Simulation summary

Calculations on Ag/α-Al2O3(0001) (single adatom, clean surface) with r2SCAN+rVV10 yield a nearest-neighbour distance to O at the preferred adsorption site of 2.48 Å, a height above the topmost atom of the clean surface at the most stable adsorption site of 1.97 Å, a net Bader charge at the lowest-energy adsorption site of 0.03 e and an adatom local spin magnetic moment, magnitude, by Hirshfeld analysis at the energetically most favorable site of 0.61 Bohr magnetons.